Calculated properties

According to GGA-PBEsol, Zr₂MoN₃ (Immm) has a calculated Eg of 0.00 eV. According to GGA-PBEsol, CdZnSeTe (P3m1) (biaxial ε∥ = -1%, (0001) plane) (remark: without LO-TO splitting) has a highest phonon wavenumber at q = 0 (without LO–TO splitting) of 186 cm⁻¹. At the GGA-PBEsol level, Ir₆PbGe (P6̄m2) (remark: doubtful) shows a density of states within about 0.2 eV of the Fermi energy of 0.649 states/eV per atom. According to GGA-PBE, Nb₅C₂N₃ (Immm) (biaxial ε∥ = +1.2%, (001) plane) has an a of 3.177 Å, a b-axis length of 4.480 Å, a unit-cell parameter c of 15.67 Å, a theoretical density of 7.899 g/cm^3, an average nearest-neighbor distance of 2.209 Å and a minimum first-shell coordination distance d_min of N of 2.229 Å. According to PBE+D3(BJ), InGa₃Se₃S (P3m1) (uniaxial strain ε = +3% along [11̄00]) has a mean transverse normal strain of -0.749 %. At the optB88-vdW level, Ti₂SbAsTe₅ (P3m1) shows a heat of formation of -0.21 eV/atom. At the GGA-PBE level, a 2D sheet of Mn₂S₂Se shows a density of states within about 0.2 eV of the Fermi energy of 0.468 states/eV per atom and a largest atomic spin magnetic moment of 3.768 Bohr magnetons. According to LDA+U, CdMnTi2O6 (R3) (+1.5% biaxial strain in the (0001) plane, other dimensions held) has a magnetic moment per atom of 0.50 μB per atom. At the DFT-LDA level, Sc2InAlN4 (P3m1) shows a heat of formation of -1.60 eV/atom. At the GGA-PBEsol level, HgZnPI (Pmm2) (biaxial ε∥ = -2%, (001) plane) shows an elastic strain energy of 5.628 meV per atom and a mean in-plane stress σ∥ (positive = tensile) of -1.595 GPa. At the PBEsol+D3 level, MgSnN2 (P3m1) (remark: doubtful: it includes the strain energy of another functional's geometry) shows a heat of formation of -0.39 eV/atom. According to GGA-PBE, Mn₂NiZnAl₄ (Pmmm) (biaxial ε∥ = -3%, (001) plane) has a volume of 13.2 Å3/atom. At the PET-OMat-S (machine-learned potential) level, Fe5Co2PtNi2 (P4/mmm) shows an elastic constant C11 of 138.0 GPa, an elastic constant C12 of 187.6 GPa, an elastic constant C13 of 138.8 GPa, an elastic constant C33 of 228.3 GPa and an elastic constant C44 of 98.06 GPa. According to HSE06@PBE, Cd₄S₃Se (P4̄3m) (uniaxial strain ε = +2% along [110]) has a calculated Eg of 1.62 eV. According to GGA-PBE, Pt₇FeNi₈ (Fmmm) has a density of states within about 0.4 eV of the Fermi energy of 1.304 states/eV per atom, a spin polarisation near the Fermi level of -41.77 % and a largest atomic spin magnetic moment of 3.078 Bohr magnetons. According to HSE06@PBE, InNbC₂ (P6₃mc) has a calculated Eg of 1.23 eV. According to TPSS, BaSrZr₂O₆ (Fm3̄m) (remark: doubtful: it includes the strain energy of another functional's geometry) has a heat of formation of -3.32 eV/atom. At the GGA-PBEsol level, Ga₆O (R3̄m) shows a volume of 20.4 Å3/atom. According to rigid-ion Morse (force field), Ge₃SiO₈ (P2) (biaxial ε∥ = -0.5%, (001) plane) has an elastic strain energy of 0.515 meV per atom and a mean in-plane stress σ∥ (positive = tensile) of -1.829 GPa. At the DFT-LDA level, InGaO₃ (C2/m) shows a heat of formation of -1.88 eV/atom. According to LAK, cadmoselite (CdSe) (+3% axial strain along [0001] at fixed cross-section) has an elastic strain energy of 6.874 meV per atom and a uniaxial stress (+ tensile, − compressive) of 2.386 GPa. According to PET-OMat-S (machine-learned potential), TiTaRuCo (Pmmm) has a heat of formation of -0.39 eV/atom. At the DFT-LDA level, CuS (P42/mmc) (at 20 GPa) (remark: doubtful) shows a density of states within about 0.2 eV of the Fermi energy of 0.349 states/eV per atom. At the GGA-PBEsol level, SbInNi₂O₆ (R3) (biaxial ε∥ = +1%, (0001) plane) (remark: doubtful: the gap is so narrow that the bands may be crossed or inverted) shows a calculated Eg of 0.13 eV.